Simulation summary

formula & symmetry & case & functional & work function [eV] \\
\hline
Heusler Ni2MnSb & Fm-3m, no. 225 & (111) face & r²SCAN & 4.85 \\
L21 Co2MnAl & - & (110) face & r²SCAN & 4.73 \\
tetragonal AuTl8 & I4/mmm, no. 139 & (100) face & GGA-PBEsol & 3.68 \\
MnIrBr6 & C2/m & (010) surface & r²SCAN & 6.30 \\
La4GeSbTe2 & P2/m & (111) surface & r2SCAN+rVV10 & 3.23 \\
Pt5ZnAl2 & Cmmm & (311) surface & r²SCAN & 4.90 \\
RbNa3Hg4 & Pmma & (010) surface & r²SCAN & 1.84 \\
hexagonal LaPd5 & P6/mmm, no. 191 & (21-30) face & GGA-PBEsol & 4.05 \\
rhombohedral Hf2ZrN2 & R-3m, no. 166 & (01-18) face & r²SCAN & 2.76 \\
rhombohedral HoAu3Ga7 & R-3c, no. 167 & (10-14) face & r2SCAN+rVV10 & 4.45 \\
ZnCr5Se8 & C2/m & (100) surface & r²SCAN & 5.54 \\
ZrPt8 & I4/mmm & (411) surface & r²SCAN & 5.16 \\
monoclinic Zr2TaTe6 & C2/m, no. 12 & (20-1) face & r²SCAN & 4.77 \\
MgAg2 & Cmcm & (311) surface & r²SCAN & 4.09 \\
monoclinic Sc2NiAs & P21/m, no. 11 & (012) face, spin-unpolarized & GGA-PBEsol & 3.72 \\
tetragonal In4Se & I4/m, no. 87 & (321) face & r2SCAN+rVV10 & 4.14 \\
monoclinic Y3Hf2N4 & C2/m, no. 12 & (201) face & r²SCAN & 2.81 \\
tetragonal Fe3Co4Si & I4/mmm, no. 139 & (100) face & r²SCAN & 4.87 \\
monoclinic Mg2Ag5 & C2/c, no. 15 & (11-3) face & r²SCAN & 4.11 \\
monoclinic Ti6C5 & C2/m, no. 12 & (131) face & r²SCAN & 3.95 \\
Cd6In & P4/mmm & (110) surface & r²SCAN & 3.90 \\
tetragonal RbAu3Al4 & P4/mmm, no. 123 & (001) face & r²SCAN & 1.57 \\
rhombohedral Ta8Ru & R-3, no. 148 & (10-10) face & r2SCAN+rVV10 & 4.84 \\
CaTa2N3 & P63/mcm & (0001) surface & r²SCAN & 2.69 \\